Simulation summary

formula  system  functional  remark  result
hydroxylated (101) surface of α-cristobalite SiO2, 4.9 OH nm⁻², all single silanols  reaction O-SbCl2* + H2S → O-SbCl(SH)* + HCl (co-reactant's ligand exchange; following O-H* + SbCl3 → O-SbCl2* + HCl; the grafted Sb is bonded to one O of the surface), 1.63 nm² cell  ωB97M-V//r²SCAN+rVV10  r2SCAN+rVV10 missed its lab check on barriers; a higher saddle may lie on the way  activation barrier (from the adsorbed state) 0.91 eV; transition-state energy (relative to the separated reactants) 0.48 eV; reverse barrier (from the adsorbed products) 0.26 eV; overall barrier (largest rise from any state to a later one, desorption included) 0.91 eV
amorphous InGaZnO_x (In/Ga/Zn molar ratio 1/4/1)  In atom (with a share of the trapped electrons; neighbours O at 2.25, 2.30, 2.35 and 2.44 Å; nearest metal Zn at 3.21 Å; 2.29 Å from the defect) at an O vacancy (charge 0; the missing O was bonded to 1 In, 1 Ga and 1 Zn; nearest metals In at 2.3 Å, Zn at 2.3 Å, Ga at 2.6 Å, Ga at 2.6 Å and Zn at 3.2 Å)  r²SCAN ΔSCF  not checked against measurements; a learned potential made the glass; it may ionize in a larger cell; includes a lasting rearrangement of the glass  core-level In 3d binding-energy shift (relative to its element's mean in the defect-free film) -1.21 eV
amorphous InGaZnO_x (In/Ga/Zn molar ratio 1/2/1)  Zn atom (bonded to 4 O; 3.90 Å from the defect) at interstitial H (charge -1; as a hydroxyl; nearest metals In at 2.5 Å, Zn at 2.6 Å, In at 2.7 Å, In at 2.7 Å and Zn at 2.8 Å)  r2SCAN  not checked against measurements; a learned potential made the glass; it may ionize in a larger cell; metals trap two of the electrons, and in HSE06 such forms are almost never as stable as charge +1; includes a lasting rearrangement of the glass; without the cell's charged background, about 0.2 eV higher per unit of positive charge; with the core hole its sign may differ  initial-state Zn 1s binding-energy shift (relative to its element's mean in the defect-free film) 0.14 eV; initial-state Zn 1s binding-energy shift (relative to the same atom without the defect) -0.07 eV
amorphous In-Ga-Zn oxide (In:Ga:Zn = 1:3:2)  In atom (bonded to 4 O and 1 H; to 5 O without the defect; 1.95 Å from the defect) at an O vacancy holding one H (charge +1; as H on metal; the missing O was bonded to 2 In and 1 Ga; nearest metals In at 1.9 Å, In at 2.1 Å, Ga at 2.8 Å, Zn at 3.3 Å and Ga at 3.4 Å)  r2SCAN  not checked against measurements; a learned potential made the glass; without the cell's charged background, about 0.2 eV higher per unit of positive charge; with the core hole its sign may differ  initial-state In 1s binding-energy shift (relative to its element's mean in the defect-free film) 0.50 eV; initial-state In 1s binding-energy shift (relative to the same atom without the defect) 0.69 eV
gas-phase reaction Hf(OMe)3(OSiMe3) → Hf(OMe)3 + OSiMe3  -  a collision-limit estimate on r²SCAN-D4//PBE0-D3(BJ)  not checked against measurements  log10 of an upper bound on the high-pressure rate constant in s⁻¹ (200 °C) -39.7; log10 of an upper bound on the high-pressure rate constant in s⁻¹ (300 °C) -29.2; log10 of an upper bound on the high-pressure rate constant in s⁻¹ (400 °C) -21.7
clean GaSb(110)  reaction AsH2C(CH3)3(g) → AsHC(CH3)3* + H* (dissociative adsorption; AsHC(CH3)3 goes to the Ga atom and H to the Sb atom) at two bonded surface atoms (bare Ga and bare Sb), 1.58 nm² cell  r²SCAN+rVV10  -  length of the new As-Ga bond in the product 2.45 Å; length of the new H-Sb bond in the product 1.71 Å
amorphous InGaZnO4  O atom (bonded to 1 In, 2 Ga and 1 Zn; 2.58 Å from the defect) at an O vacancy with one H 2.6 Å away (charge -1; as H on metal; the missing O was bonded to 1 In, 1 Ga and 1 Zn; the metals nearest to the vacant site are In at 1.5 Å, Ga at 1.6 Å, Ga at 2.6 Å, Ga at 3.5 Å and Ga at 3.6 Å)  HSE06 on r²SCAN geometries  such values missed their lab check; a learned potential made the glass; the structure isn't a minimum in HSE06; metals trap two of the electrons, and in HSE06 such forms are almost never as stable as charge +1  quadrupole coupling C_Q of ¹⁷O 2.89 MHz
one H2O molecule on free-standing monolayer H-phase MoS2 with a hole of one hexagonal ring (three Mo and three S columns)  chemisorbed  r²SCAN+rVV10  one such state, which may not be the lowest  distance of its centre of mass from the sheet's mid-plane 0.74 Å; lateral distance of its centre of mass from the defect's centre 1.65 Å; angle between the line from the molecule's O to the mean of its H and the normal that points away from the sheet 35 degrees; Bader charge of the molecule 0.02 e; shortest distance from the molecule's O to the sheet's Mo 2.11 Å; longest O-H bond length in the molecule 0.992 Å
Mo-site Ti substitution at the coincidence interface joining tetragonal MoSi2(110) to Si-terminated 3C-SiC(111)  one solute atom per 0.71 nm², matched at 4:9 surface cells, rotated by 0.1°, SiC strained by -2% and -2.3%  RPBE  the same calculation in r2SCAN missed its lab check; an idealized interface, with no sites tried inside the SiC; includes a transfer of charge that parted faces wouldn't have  Rice-Wang change in the work of separation per solute atom (negative if embrittling) (solute on the SiC fracture surface) 1.67 eV
bare Ru(0001) surface  ordered monolayer of the phosphonic acid C6H6F9O3P (R-PO(OH)2 → RPO3H* + ½ H2, R = 1H,1H,2H,2H-perfluorohexyl), 3.17 molecules per nm², 2 per cell  r²SCAN+rVV10 on rev-vdW-DF2 geometries  this kind of calculation missed its lab check; such changes were mostly too negative  change in work function on coating -0.44 eV
amorphous ternary oxide containing indium and gallium in a mole ratio of 1 to 1  Ga atom (bonded to 4 O; 3.31 Å from the defect) at interstitial H (charge -1; as H on metal; nearest metals Ga at 1.8 Å, In at 2.1 Å, In at 2.3 Å, In at 3.0 Å and Ga at 3.3 Å)  LAK on r²SCAN geometries  such values missed their lab check; a learned potential made the glass; usually not the lowest form at this charge  quadrupole coupling C_Q of ⁷¹Ga 17.8 MHz
α-germanium  substitutional platinum atom (Pt(Ge)), at the measured lattice, charge -1, spin 1/2, about Cs symmetry, nucleus: Pt with 4 Ge at 2.37 to 2.39 Å, part of the defect and with the most spin  HSE06  transition-metal guests' couplings missed their lab check; sensitive to the k-mesh; much of the isotropic part may be the PAW potential's error; rough, as it's sensitive to the k-mesh; the orbital term is left out, and may be large  principal ¹⁹⁵Pt hyperfine value (smallest in size) 186 MHz; principal ¹⁹⁵Pt hyperfine value (middle in size) -344 MHz; principal ¹⁹⁵Pt hyperfine value (largest in size) -590 MHz; core-polarization part of the isotropic ¹⁹⁵Pt hyperfine coupling -216 MHz